Computed values

PET-OMat-S (machine-learned potential) gives ThCu2Ge2 (I4/mmm) a ΔH_f of -0.50 eV/atom.

DFT (PBEsol) gives Li₇Mg (#187) (+0.8% biaxial strain in the (0001) plane) (remark: doubtful: the k-mesh, or the interpolation on it, may be too coarse) an atomic volume of 20.4 A^3/atom.

SevenNet-l3i5 (machine-learned potential) gives HfMoCo₄ (#216) a compression modulus of 231 GPa.

HSE06@PBE gives Hf₃ZrS₈ (#111) a computed VBM–CBM gap of 1.90 eV.

DFT (PBEsol) predicts that Pt₂CuAl₂ (#156) has an electronic DOS in a window of about ±0.2 eV centered on the Fermi energy of 0.459 states/eV per atom.

DFT (PBE) gives HfZrCu₂Si₄ (#99) (+2% biaxial strain in the (001) plane) a lattice strain perpendicular to the (001) planes of -1.805 %.

rev-vdW-DF2 predicts that Co₄B₃ (#15) (at 10 GPa) (remark: doubtful: the average over energy may be far from the value at the Fermi level itself, and can even change the other way) has an electronic DOS in a window of about ±0.4 eV centered on the Fermi energy of 0.908 states/eV per atom.

rVV10 gives Hg₃Sb₂P₄ (#215) (remark: doubtful) an electronic DOS in a window of about ±0.2 eV centered on the Fermi energy of 0.148 states/eV per atom.